DFT results

MgZn(100) [Pmmn], 9.3 Å thin film / DFT (PBEsol) / surface energy 0.97 J m⁻²
CuSi2P3 [P3m1], neutral Cu interstitial, 24-atom cell / DFT (PBE) / maximum host-atom displacement Δr_max 0.919 Å
rutile SnO2 [P42/mnm], (001) surface, 4.8 Å film / DFT (PBE) / ionization energy 6.20 eV [experimental value: SnO2 (P42/mnm): ionisation energy = 7.9 eV (valence band maximum relative to vacuum)]
AlTaO4(110) [C2/m], 7.2 Å thin film / SevenNet-0 (machine-learned potential) / surface energy 0.70 J m⁻²
TaNbN2 [P321] / DFT (PBEsol) (remark: doubtful) / average DOS within approximately ±0.4 eV of the Fermi level 0.131 states/eV per atom
Cu3Al4 [C2/m] / DFT (PBE) / shortest nearest-neighbor distance 2.572 Å
rock-salt TiC(110), 6.1 Å thin film / vdW-DF2 / average DOS within approximately ±0.2 eV of the Fermi level 0.241 states/eV per atom
CoPd(11-20) [R-3m], 9.4 Å thin film / DFT (PBE) / surface energy 1.68 J m⁻²
ZrN [I4/mmm], scandium substituting for zirconium, 1-in-16 doping, with +3% equibiaxial strain parallel to (001) / SevenNet-0 (machine-learned potential) / ΔE_sub -0.70 eV
Ga2NP(11-20) [R3m], 7.0 Å thin film / DFT (PBEsol) / ionization energy 5.31 eV
VS2 [P-3m1], sheet, 5 layers / PBE+D3(BJ) / cleavage energy E_cl 0.64 J m⁻²
cubic Mg2Ge(111), 14.7 Å thin film / DFT (PBEsol) / surface energy 0.65 J m⁻²
Sc4InN5 [R-3m] / DFT (LDA) / mean atomic volume 11.2 A^3/atom
Cs3RbBr2I2 [I4mm] / revPBE / heat of formation -1.64 eV per atom
IrCuAl2 [P63mc], gold substituting for iridium, on 1 of 8 sublattice sites / DFT (PBEsol) / a-axis lattice constant 4.149 Å / lattice parameter c 7.806 Å / average distance from the dopant site to its 11 nearest neighbors 2.684 Å / change in cell volume per atom 0.730 %
InGaTe2 [Pm], neutral tellurium-on-indium antisite defect (site 1 of 3), supercell of 24 atoms / rev-vdW-DF2 (remark: doubtful) / average DOS within approximately ±0.4 eV of the Fermi level 0.417 states/eV per atom